First-principles data

At the spin-polarized r2SCAN+rVV10 on geometries relaxed without spin level, the TiN/o-Hf₀.₅Zr₀.₅O₂/TiN stack in short circuit ((001)-oriented Pca2_1 film, Ti-terminated (111) electrodes) (8 cation planes thick, ordered alloy, rock-salt TiN strained to fit the film, abrupt single-domain model, polarization counted from cubic fluorite, with Nb in place of all the outermost cations and 1/2 O added for each outermost cation at its top interface) (remark: not checked against measurements) shows an energy per unit area for upward polarization relative to downward of -0.44 J/m^2.